| formula | symmetry | method | modulus of rigidity [GPa] | modulus of elasticity [GPa] | Poisson coefficient | density [g/cm^3] | bulk modulus under hydrostatic loading [GPa] | universal elastic anisotropy (A_U) |
|---|---|---|---|---|---|---|---|---|
| YCuSn2 | No. 129 | r²SCAN | 37.6 | 95.8 | 0.27 | 7.22 | 69.0 | 0.26 |